Calculations on a H-on-O substitution in cubic osmium(VI) oxide (Pm-3m, #221) (on 1 of 24 sublattice sites) with DFT-PBEsol (remark: doubtful: it includes the strain energy of another functional's geometry) yield a substitution energy E_sub of 2.42 eV.
Calculations on tetragonal ordered Al0.75Ga0.25Te (I-42m, #121) with PET-MAD-S 1.6 (machine-learned potential) yield a ΔE_f of -0.13 eV atom⁻¹.
With DFT-r2SCAN, we obtain for orthorhombic zirconium vanadium tungsten silicide Zr2VW3Si3 (Amm2, #38) a calculated density of 10.10 g cm⁻³, a mean nearest-neighbour distance of 2.569 Å, a lattice constant a of 3.380 Å, a unit-cell edge length b of 12.05 Å, a lattice constant c of 7.014 Å and a mean Zr–neighbor distance (11 nearest neighbors) of 2.888 Å.
With DFT-PBE, we obtain for a Ga-on-Si substitution in MnP-type palladium monosilicide (Pnma, #62) (dopant: Ga, 6.25%) a density of states within about 0.4 eV of the Fermi energy of 0.273 states/eV per atom.
With HSE06@PBE, we obtain for a (110)-oriented surface of hafnon (hafnium(IV) silicate) (film thickness 4.7 Å) an ionisation energy of 9.12 eV.
With DFT (LDA), we obtain for monoclinic In2Ga4PSbAs4 (Pm, #6) a volume of 24.4 Å³ per atom.
With PET-OMat-S (machine-learned potential), we obtain for the (001) surface of PtCu2Al2 (C2/m) (17.8 Å film) a surface energy of 1.51 J/m2.
With PBEsol+D3(BJ), we obtain for a nanosheet of monoclinic diantimony trisulfide (C2/m, #12) (layer count 2) an electron affinity of 4.83 eV.
With DFT-r2SCAN, we obtain for the (100) surface of η2-AlCu (C2/m) (10.9 Å film) a density of states within about 0.2 eV of the Fermi energy of 0.270 states/eV per atom.
With DFT-r2SCAN, we obtain for a (11-20)-oriented surface of rhombohedral intermetallic CoFe (R-3m, #166) (film thickness 8.9 Å) (remark: doubtful: it includes the strain energy of another functional's geometry) a surface energy of 2.58 J/m2.
Calculations on a (11-20)-oriented surface of rhombohedral GaAl4P3Sb2 (R3m, #160) (film thickness 4.1 Å) with DFT-PBE yield an ionisation energy of 5.63 eV.
Calculations on a film, in (10-10) orientation, of potassium tin arsenide KSnAs (thickness: approx. 7 Å) with DFT-PBEsol yield an ionisation energy of 3.22 eV.
With PET-MAD-S 1.6 (machine-learned potential), we obtain for a neutral vacant B site in hexagonal titanium diboride (B-rich environment, 24 atoms per supercell) an energy of formation of 2.85 eV.
Calculations on monoclinic Mg2ZnHgSeTe3 (Pm, #6) with DFT-PBEsol yield a volume of 30.6 Å³ per atom.
Calculations on a (11-20)-oriented surface of trigonal scandium indium aluminum nitride ScInAlN3 (P3m1, #156) (film thickness 6.2 Å) with DFT-PBEsol yield a surface energy of 2.09 J/m2.
Calculations on the (010) surface of CdZnTe2 (Cm) (8.8 Å film) with DFT-PBEsol yield a surface energy of 0.28 J/m2.